Calculated properties

α-cristobalite SiO2(101) with a single-silanol density of 4.9 nm⁻², gain peak (mostly the antisymmetric deformation of CH3 bonded to Si; the lower in wavenumber of 2 such) in the infrared difference spectrum (after less before, reacting groups only, field normal to the surface, 20 cm-1 line width) of the step O-H* + SiMe3(NMe2) → O-SiMe3* + HNMe2, 1.6 nm² cell by r²SCAN+rVV10 (remark: such values missed their lab check in r2SCAN+rVV10; the product may have lower forms) -> harmonic wavenumber 1445 cm-1
amorphous GaZnO_x (Ga/Zn = 2/1), O atom (neighbours Ga at 1.81 Å (which has 4 O), Ga at 1.87 Å (4 O), Ga at 1.92 Å (5 O)), defect-free, quenched sample 7, 1 eV broadening, energy scale calibrated to ZnO's measured peak by LAK with a full core hole on r²SCAN geometries (remark: not checked against measurements; a learned potential made the glass) -> peak cross-section of the O K-edge absorption (1st of 4 peaks) 1.04 Mb, peak cross-section of the O K-edge absorption (2nd of 4 peaks) 0.82 Mb, peak cross-section of the O K-edge absorption (3rd of 4 peaks) 0.59 Mb, peak cross-section of the O K-edge absorption (4th of 4 peaks) 0.62 Mb
glassy GeSe2, reaction Se-Se + HBr → Se-Br + H-Se of one molecule with one Se-Se bond, at one 2.35 Å bond picked as typical, with the attacked Se bonded to 1 Se and 1 Ge, and the leaving Se to 1 Se and 1 Ge at an angle of 91° to the bond by r²SCAN on r²SCAN+rVV10 geometries (remark: not checked against measurements; a learned potential made the glass; includes a lasting rearrangement of the glass) -> energy of the molecule beside the bond before it reacts (relative to the free gas and the empty glass) 0.01 eV
polar Pca2₁ HfO2 containing La on 12.5% of cation sites together with compensating O-site vacancies on 3.12% of O sites, clamped to the polar phase's (001) plane at -2% biaxial strain, in its own lowest orientation, one quasi-random Hf28La4O62 cell by HSE06 on r²SCAN+rVV10 geometries (remark: not checked against measurements; the polar phase is strongly distorted) -> energy relative to the polar Pca21 film -27.4 meV per formula unit